the reaction NiCl2* + H* -> NiCl* + HCl* on silicon-terminated NiSi2(111) precovered with 7.8 H/nm² (1.15 nm² cell) was studied in rev-vdW-DF2 (remark: the layer rearranges into a higher form than its reference, and a lower one may exist), where its Ni-Cl bond length in the transition state (breaking bond) equals 2.35 Å, its chlorine-hydrogen distance in the activated complex (bond being formed) equals 1.61 Å, its rigid-slab imaginary frequency at the first-order saddle point, given as a positive number equals 593 cm^-1, its net charge on the adsorbate at the saddle point (Bader partitioning) equals -0.74 e and its ZPVE correction to the forward barrier height equals -0.08 eV.